{"compound": "V2MoSiO6", "space_group": "P1", "method": "r2SCAN + spin-orbit coupling", "orbital moments (spins along [1 −0.70 0.03], Mo) [μB]": -0.048, "orbital moments (spins along [0.76 1 −0.41], Mo) [μB]": -0.045}
{"compound": "CuFeIrS4", "space_group": "Imma", "method": "DFT (r2SCAN)", "field gradient Vzz (Ir) [×10²¹ V/m²]": -10.5, "field gradient's asymmetry (Ir)": 0.17, "quadrupole coupling size (Ir) [MHz]": 208, "highest NQR line (Ir) [MHz]": 104}
{"compound": "Heusler Rh2MnSn", "space_group": "Fm-3m", "system": "neutral Sn vacancy, Sn-rich", "method": "DFT (r2SCAN)", "remark": "ends as Mn on Sn's site beside a vacancy of Mn", "change of net moment [μB]": -3.3}
{"compound": "K2SrV4O12", "space_group": "P4/nbm", "system": "at 300 K", "method": "DFT (r2SCAN)", "median free path (heat carriers) [nm]": 4.4, "median lifetime (heat carriers) [ps]": 2.5}
{"compound": "ferroelectric orthorhombic HfO2", "system": "Ru-on-Hf substitution (RuHf), in the growth that favours it most", "method": "r2SCAN with HSE06 band edges", "formation energy with Fermi level at valence band top (charge +2) [eV]": -1.65, "formation energy with Fermi level at valence band top (charge +1) [eV]": -0.65, "formation energy with Fermi level at valence band top (charge 0) [eV]": 1.52, "formation energy with Fermi level at valence band top (charge -1) [eV]": 4.39, "formation energy with Fermi level at valence band top (charge -2) [eV]": 8.29, "formation energy with Fermi level at valence band top (charge -3) [eV]": 13.09}
{"compound": "Fe3Ge2", "space_group": "P-6m2", "method": "DFT (r2SCAN)", "elastic constant (C44) [GPa]": 32.0}
{"compound": "Co3Ir2", "space_group": "C2/m", "method": "DFT (r2SCAN)", "remark": "without LO-TO splitting", "highest zone-center phonon frequency [cm-1]": 233}
{"compound": "hexagonal Ge2Sb2Te5", "space_group": "P-3m1", "method": "HSE06 + spin-orbit coupling", "undoped Seebeck coefficient (a, 600 K) [μV/K]": 94, "undoped Seebeck coefficient (a, 900 K) [μV/K]": 51, "undoped Seebeck coefficient (c, 300 K) [μV/K]": 87, "undoped Seebeck coefficient (c, 900 K) [μV/K]": 215}
{"compound": "La2FeN3", "space_group": "C2/c", "method": "r2SCAN + spin-orbit coupling", "orbital moments (spins along b, Fe) [μB]": 0.025, "orbital moments (spins along [1 0 −2], Fe) [μB]": 0.020}
{"compound": "BiInS2", "space_group": "R-3m", "method": "r2SCAN+rVV10", "field gradient Vzz (S) [×10²¹ V/m²]": 0.16, "quadrupole coupling size (S) [MHz]": 0.266, "highest NQR line (S) [MHz]": 0.133}
{"compound": "U2H2IBr3", "space_group": "P3m1", "method": "r2SCAN+rVV10", "mean Bader basin volume (U) [Å³]": 20.7, "mean Bader basin volume (H) [Å³]": 7.6, "mean Bader basin volume (I) [Å³]": 40.7, "mean Bader basin volume (Br) [Å³]": 34.4}
{"compound": "Fm-3m NbC(100)/Cmcm ZrSi2(010)", "method": "r2SCAN+rVV10", "remark": "the work of separation missed its lab check", "contact potential [eV]": -0.49}
{"compound": "Y3InSe", "space_group": "Pnma", "method": "r2SCAN+rVV10", "net magnetic moment [μB/atom]": 0.00}
{"compound": "BaFe4Sb2O12", "space_group": "I4/m", "method": "DFT (r2SCAN)", "Neel temperature [K]": 109, "mean field temperature [K]": 351, "Curie Weiss temperature [K]": -386, "magnon bandwidth [meV]": 38, "fastest magnon speed [km/s]": 9.5, "slowest magnon speed [km/s]": 5.6}
{"compound": "Ti2CoPt2CuAl2", "space_group": "P-4m2", "method": "DFT (r2SCAN)", "field gradient Vzz (Co) [×10²¹ V/m²]": -0.13, "field gradient's asymmetry (Co)": 0.38}
{"compound": "Hf2ZrSe6", "space_group": "C2/m", "method": "r2SCAN + spin-orbit coupling", "remark": "The undoped crystal's own electrons and holes change the coefficient by 10 μV/K or more up to 10¹⁸ per cm³ at 600 K and up to 10¹⁹ at 900 K, and the second set's often at heavier doping and lower temperature too. Those values hang on the gap, and on giving electrons and holes the same relaxation time. r2SCAN usually makes a gap too narrow. HSE06 gives these bands a gap of 0.77 eV", "undoped Seebeck coefficient (second, 900 K) [μV/K]": -5}